AgBSi (space group P6_3/mmc) (under 5 GPa) was studied in optB86b-vdW, where its density of electronic states g(E) within roughly 0.2 eV on either side of the Fermi level equals 0.147 states/eV per atom.
Within PBEsol, Co2PtAl4 (space group Cm) is found to have a density of electronic states g(E) within roughly 0.2 eV on either side of the Fermi level of 0.547 states/eV per atom, a degree of spin polarisation around EF of -15.87 % and a largest local spin magnetic moment μ_spin of 0.440 μ_B.
Li2AgP (space group P63/mmc) was studied in TPSS, where its density of electronic states g(E) within roughly 0.2 eV on either side of the Fermi level equals 0.070 states/eV per atom.
ZrCrN2 (space group P-6m2) was studied in PW91 (remark: doubtful), where its density of electronic states g(E) within roughly 0.2 eV on either side of the Fermi level equals 0.439 states/eV per atom.
Ta2Nb2AsBi3 (space group C2) (-1% (001) biaxial strain) was studied in LDA, where its density of electronic states g(E) within roughly 0.2 eV on either side of the Fermi level equals 0.269 states/eV per atom and its mean in-plane stress σ∥ (positive = tensile) equals -3.436 GPa.
Within PBE, Sr2Hg4TlIn (space group R-3m) (-3.6% uniaxial deformation along [0001], cell otherwise fixed) is found to have a density of electronic states g(E) within roughly 0.2 eV on either side of the Fermi level of 0.496 states/eV per atom, an energy difference ΔE with respect to the unstrained lattice of 5.837 meV per atom and a tension-positive uniaxial stress of -2.074 GPa.
CuSn3O4 (space group P4mm) was studied in r2SCAN+D3(BJ), where its density of electronic states g(E) within roughly 0.2 eV on either side of the Fermi level equals 0.197 states/eV per atom.
Within LDA, TaTe2 (space group P63/mmc) is found to have a density of electronic states g(E) within roughly 0.2 eV on either side of the Fermi level of 0.900 states/eV per atom.